First-principles data

[r2SCAN] RbSrSiO3(OH) in P21: electron occupation of the 4p subshell per rubidium atom = 5.9, DOS-weighted average of E − E_VBM over occupied Rb 4p states = -8.90 eV, electron occupation of the 1s subshell per hydrogen atom = 0.4, DOS-weighted average of E − E_VBM over occupied H 1s states = -6.67 eV, electron occupation of the 3p subshell per silicon atom = 0.9, DOS-weighted average of E − E_VBM over occupied Si 3p states = -3.41 eV
[r2SCAN] Cs2NaCoH6 in P-3m1: shear modulus G = 8.2 GPa, E = 20.3 GPa, Poisson's ratio = 0.24, D_calc = 3.27 g/cc, incompressibility K = 13.0 GPa, universal anisotropy index A^U = 2.8
[r2SCAN] Mg8ZnN6 in P63/mcm: electron effective mass for density of states calculations = 0.20 mₑ, conduction band effective density of states Nc at 300 K = 2.2e+18 cm⁻³, energy distance from the lowest conduction band to the next = 1.88 eV, effective mass (holes) = 1.9 mₑ, valence band DOS mass = 5.4 mₑ, VB effective density of states at 300 K = 3.1e+20 cm⁻³
[r2SCAN+rVV10] C12H8MnN2Se3Sn in P-1: formation energy = -0.10 eV/atom
[r2SCAN+rVV10] Y5Bi2Sb2 in Cmce: mean atoms-in-molecules (AIM) charge on Y = 1.52 e, mean atoms-in-molecules (AIM) charge on Bi = -1.87 e, mean atoms-in-molecules (AIM) charge on Sb = -1.92 e
[r2SCAN shifted to the HSE06 gap] Pt3PdCs2O6 in R-3m: n∞ = 2.52, electronic contribution to the dielectric constant = 6.36, real part of the complex refractive index at 589 nm = 1.80, birefringence Δn at long wavelengths = 0.645, double refraction for 589 nm light = 0.338, direct-transition absorption onset at α = 1 × 10⁴ cm⁻¹ = 1.46 eV
[r2SCAN] CsK2Ho(PO4)2 in P-3m1: formation energy = -2.83 eV/atom
[r2SCAN] Zn4Ag3Co in P4/mmm: partial DOS of Co 3d states at EF per eV and Co atom = 0.46, partial DOS of Ag 4d states at EF per eV and Ag atom = 0.033, partial DOS of Zn 3d states at EF per eV and Zn atom = 0.007